* (101)-oriented α-cristobalite SiO2 with a single-silanol surface concentration of 4.9 × 10¹⁴ cm⁻², Si atom (in C3H9O2Si; bonded to 2 O and C, and to O of the surface) of the adsorbed product of the step O-H* + SiMe(OMe)3 → O-SiMe(OMe)2* + MeOH, coverage 0.61 per nm²: r2SCAN+rVV10 (remark: the product may have lower forms) Si-O bond distance 1.64 Å, Si-C bond distance 1.84 Å, Si(adsorbate)-O(surface) bond distance 1.62 Å, height h above the top non-H atom of the adsorbate-free slab 1.2 Å